Calculated properties

At the DFT (PBEsol) level, BaAu$_2$SnS$_2$Se$_2$ (space group C2) shows a lowest zone-center optical phonon frequency (negative if imaginary) of 34.07 1/cm.
According to DFT (r2SCAN), TiRuAl$_2$ (space group F$\bar{4}$3m) (at p = 8 GPa) has a lowest zone-center optical phonon frequency (negative if imaginary) of 216.2 1/cm, a mean κ$_{lat}$ (T = 300 K) of 20.64 W/(m·K) and an average lattice thermal conductivity of the isotopically pure crystal at 300 K of 21.52 W/(m·K).
According to rVV10, AlBr2 (space group C2/m) (on the lattice of GaBr2) (remark: doubtful: it relaxed to a cell whose proportions differ from the given one's by over 8%) has a lowest zone-center optical phonon frequency (negative if imaginary) of 34.51 1/cm.
According to DFT (r2SCAN), AuMnO2 (space group C2/m) (remark: not the ground state) has a lowest zone-center optical phonon frequency (negative if imaginary) of 101.3 1/cm.
At the DFT (PBEsol) level, half-Heusler TiPtGe (under uniaxial strain of -0.75% in the [110] direction) shows a lowest zone-center optical phonon frequency (negative if imaginary) of 198.7 1/cm, an average ε$_∞$ of 19.14 and a directionally averaged long-wavelength refractive index of 4.375.
At the DFT (PBEsol) level, Y$_2$Cu$_3$Zn (space group R$\bar{3}$m) shows a lowest zone-center optical phonon frequency (negative if imaginary) of 111.7 1/cm.
According to BLYP, HfAg$_2$ (space group P4/nmm) has a lowest zone-center optical phonon frequency (negative if imaginary) of 55.66 1/cm.
According to DFT (r2SCAN), InBNP (space group P3m1) has a lowest zone-center optical phonon frequency (negative if imaginary) of 134.8 1/cm.
At the hybrid DFT (HSE06) level, In$_2$SnBi$_2$ (space group C2/m) shows a lowest zone-center optical phonon frequency (negative if imaginary) of 21.90 1/cm.
At the DFT (PBEsol) level, V$_2$TiSiC$_4$ (space group P3m1) (using the Ta$_2$TiSiC$_4$ cell parameters) shows a lowest zone-center optical phonon frequency (negative if imaginary) of 100.7 1/cm.
According to DFT (PBEsol), Cu$_3$VS$_4$ (space group P$\bar{4}$3m) has a lowest zone-center optical phonon frequency (negative if imaginary) of 65.91 1/cm.
According to PET-OMat-S (machine-learned potential), Sr$_2$HfSe$_4$ (space group Pbam) has a lowest zone-center optical phonon frequency (negative if imaginary) of -38.55 1/cm.
According to DFT (PBEsol), Rb$_2$ThAu$_2$Te$_4$ (space group C2/m) has a lowest zone-center optical phonon frequency (negative if imaginary) of 16.66 1/cm.
At the DFT (r2SCAN) level, Zr2TiAu (space group P4/mmm) shows a lowest zone-center optical phonon frequency (negative if imaginary) of 88.95 1/cm.
At the GFN1-xTB (tight binding) level, ordered W$_{0.5}$Mo$_{0.5}$S$_2$ (space group P$\bar{6}$m2) (uniaxially strained by -3% along [11$\bar{2}$0], zero transverse strain) (remark: doubtful: it relaxed to a cell whose proportions differ from the given one's by over 8%) shows a lowest zone-center optical phonon frequency (negative if imaginary) of 23.45 1/cm.
According to hybrid DFT (HSE06), ordered Ba$_{0.5}$Ca$_{1.5}$Zn (space group P4mm) (using the BaSr$_3$Zn$_2$ cell parameters) has a lowest zone-center optical phonon frequency (negative if imaginary) of 32.83 1/cm.